We ran r²SCAN on a (110) thin film of MgC2 (about 14 Å thick, with silicon in place of the outermost carbon) and found that its calculated smallest valence-to-conduction band gap at the same k-point is 2.214 eV.

When a (100) thin film of Ba2OHI (film thickness ~12 Å, plane indexed on the ordered lattice, Sr replacing the outermost Ba atoms) is calculated with sX-LDA, the calculated smallest valence-to-conduction band gap at the same k-point is 3.891 eV.

We ran HISS+SOC on the (010) surface of CdZn4S3Te2 (Imm2) (8.1 Å film) and found that its calculated smallest valence-to-conduction band gap at the same k-point is 2.156 eV.

When TlInSe(1 0 0) surface (#12) (film 10.8 angstroms in thickness) is calculated with LDA, the calculated smallest valence-to-conduction band gap at the same k-point is 0.509 eV.

We ran GGA-PBEsol on a (110) thin film of Tl5BiTe4 (film thickness ~9 Å, plane indexed on the ordered lattice, Ag replacing the outermost Tl atoms) and found that its calculated smallest valence-to-conduction band gap at the same k-point is 1.045 eV.

We ran HISS+SOC on a sheet of Ga2TeS (P63mc) (4 layers) and found that its calculated smallest valence-to-conduction band gap at the same k-point is 0.158 eV.

When a 2D slab of ZrSnPtS6 (#8) (1L) is calculated with HSE, the calculated smallest valence-to-conduction band gap at the same k-point is 2.387 eV and the hole effective mass (harmonic mean over directions) is 0.465 mₑ.

We ran TASK on Li2O(1 0 0) surface (#136) (film 10.7 angstroms in thickness) (remark: doubtful) and found that its calculated smallest valence-to-conduction band gap at the same k-point is 2.906 eV.